Formula	System	Theory	Remark	Energy of incorporation, negative when favorable [eV]
clean GaAs(110)	reaction Zn (adatom) + Ga (top layer) → Zn (top layer) + Ga (adatom) (incorporation of an adatom), 1.35 nm² cell	rev-vdW-DF2//r²SCAN+rVV10	not checked against measurements	-0.20